cubic InHfCu2(100) (Fm-3m) (terminated by a half-occupied layer of Cu over HfIn) was studied in DFT (r2SCAN), where its surface energy equals 1.8 J/m².
Within r2SCAN+rVV10, monoclinic C7H7ClCoN2O4 (C2/c) is found to have a net magnetic moment of 0.1 μB per atom.
monoclinic GaNaH3BP2O10(10-1) (C2/c) (terminated by a half-occupied layer of O over P, HO, O, a half-occupied layer of O and O, from the bulk band edges) was studied in hybrid DFT (HSE06), where its electron affinity equals 4.0 eV.
N substituting for O (N_{O}) in monoclinic CuBiO2 (P2_1/m) (site 2e at 0.8 0.25 0.92, in the growth that favours it most) was studied in r2SCAN+rVV10 with HSE06 band edges, where its formation energy with Fermi level in mid gap equals 2.97 eV.
Ho on Hf's site in monoclinic HfO2 (P21/c) was studied in r2SCAN with HSE06 band edges (remark: 4f levels left out), where its transition level above valence band (0/-1) equals 0.76 eV and its transition level below conduction band (0/-1) equals 4.93 eV.
A Zn interstitial (Zn_{i}) in cubic Rh2ZnSe4 (Fd-3m) (in the growth that favours it most) was studied in r2SCAN with HSE06 band edges (remark: further charges may be stable), where its formation energy with Fermi level in mid gap equals 2.30 eV.
The (001) surface of Y6C2PSe3 (C2/m) (ending in half a plane of P over Y) was studied in DFT (r2SCAN), where its surface energy equals 1.5 J/m².
The (110) surface of CuAl (P21/m) (ending in Al over Al and 2 Cu) was studied in DFT (r2SCAN), where its tensile surface stress averaged over directions equals -0.3 N/m.
The (131) surface of MgSn5Te6 (C2/m) (ending in Te over MgSn5Te4, from the bulk band edges) was studied in r2SCAN+rVV10, where its ionization potential equals 4.0 eV.
Within HSE06 on a learned potential's paths, migration of the Zn interstitial in cubic ordered ZnTe0.75Se0.25 (P-43m) (ion charge: 2, path: the easiest) is found to have a migration barrier of 0.54 eV.
Within DFT (r2SCAN), orthorhombic Hf3SiN(130) (Cmcm) (terminated by Si over Hf) is found to have a work function of 3.9 eV.
Within r2SCAN with HSE06 band edges, antisite Ti on the Si sublattice (Ti_{Si}) in monoclinic TiSi2O6 (C2/c) is found to have a unpaired electrons (charge +3) of 1, a unpaired electrons (charge +2) of 0.00, a unpaired electrons (charge +1) of 1 and a unpaired electrons (charge 0) of 0.00.
Within r2SCAN with HSE06 band edges, Sr substituting for Ag (Sr_{Ag}) in maricite-type VMgAgO4 (remark: further charges may be stable) is found to have a zero phonon line (hole capture at charge 0) of 2.62 eV, a relaxation energy (hole capture at charge 0) of 0.90 eV, a mean phonon energy (hole capture at charge 0) of 72 meV, a lower bound on the Huang Rhys factor (hole capture at charge 0) of 12.5, a classical barrier to nonradiative capture (hole capture at charge 0) of 0.83 eV and an emission peak if radiative (hole capture at charge 0) of 1.73 eV.
An interstitial H atom (H_{i}) in monoclinic ordered MgSiAs1.5P0.5 (C2) was studied in r2SCAN with HSE06 band edges, where its transition level above valence band (+1/-1) equals 1.19 eV and its transition level below conduction band (+1/-1) equals 0.64 eV.
A (111) slab of cubic rubidium hexabromotitanate(IV) (Fm-3m) (terminated by RbBr3 over Ti, from the bulk band edges) was studied in hybrid DFT (HSE06), where its ionization potential equals 6.7 eV.
Within hybrid DFT (HSE06), the (101) surface of Sr4Bi2O (I4/mmm) (ending in half a plane of SrO over Sr, from the bulk band edges) is found to have an ionization potential of 2.6 eV.